Calculated properties

## aqueous hydrolysis of the Si-N bond of Si(NH₂)₃-NHSiH₃ (Si3N4 cluster model) assisted by ethylenediamine (EDA), 3 further explicit waters, etchant at 1 mol/L, associative path
r2SCAN-D4/SMD//B3LYP-D4 results
remark: this method missed its lab check; the change with temperature is unreliable; probably overstates the barrier, as another protonated group would leave first; ωB97M-V's Si-N barriers are far below those from measured etch rates
log10(k_Eyring/s⁻¹) per bond at 80 °C with 1 mol/L etchant: 2.0

## TiN(111), with a full layer of NH in the places of the next N, reaction N-H* + Ru(EtCp)2 → N-Ru(EtCp)* + EtCpH (Ru(EtCp)2 = bis(ethylcyclopentadienyl)ruthenium), 0.93 nm² cell
optB88-vdW//r2SCAN+rVV10 results
remark: not checked against measurements
net reaction energy with reactants and products at infinite separation: 0.55 eV

## dried amorphous SiO2, with strained, exposed Si and 1.4 free OH per nm², O atom (in C4H8O; bonded to C, and to Si of the surface) of reacted butanal (inserted into a surface Si-O bond), coverage 0.69 per nm²
HSE06 ΔSCF on r2SCAN+rVV10 geometries results
remark: its lab check passed, but had no case like this; one small patch, and a learned potential made the glass; the surface is metastable, as it has a lower form; other products may be lower
oxygen 1s ionisation energy referred to the adsorbate-free surface's vacuum level after calibration against a single measured line: 538.05 eV
E_B(O 1s) − E_B(substrate O 1s): -0.11 eV

## Mo at the coincidence-site-lattice interface Ru(0001)/bcc Ta(110), substituting on the most compressed Ru site, one solute atom per 0.76 nm², matched at 6:5 surface cells, rotated by 19.5°, Ta strained by 0.2% and -1.8%
r²SCAN results
remark: not checked against measurements; an idealized interface, with no sites tried inside the Ta
segregation energy relative to a substitutional site in bulk Ru (negative = favorable segregation): 0.00 eV